| crystal | symmetry | theory | result |
|---|---|---|---|
| SnCa₆O₈ | Fm3̄m | Boltzmann equation in r2SCAN | off-diagonal share of the lattice thermal conductivity at room temperature from r2SCAN Boltzmann transport 4.38 %; κL anisotropy (max/min) at room temperature from the r²SCAN phonon BTE 1.00; lattice contribution to the thermal conductivity along the least conducting axis at room temperature, calculated by solving the BTE with the r²SCAN functional 8.66 W m-1 K-1; mean phonon Γ/ω (r2SCAN, 300 K) 1.7 %; r²SCAN-calculated mean κph at room temperature 8.66 W m-1 K-1 |
| HgAg₂SiSe₃S | Cm | r2SCAN+rVV10 | formation energy -0.32 eV atom⁻¹ |
| Sn₃In₃Ca₂ | Pmmm | r2SCAN meta-GGA | net magnetization 0.00 μB per atom |
| Ru₃HoC | Pm3̄m | r2SCAN meta-GGA | ωp,mid/ωp,max (principal values) 1; solar absorptance of a flat surface 48 %; luminous transmittance in daylight (10 nm film) 23 %; −Re(ε)/Im(ε) at a wavelength of 633 nm 0.00; optical reflectivity at a wavelength of 633 nm 43 %; polarised reflectance contrast ΔR at 633 nm 0 points |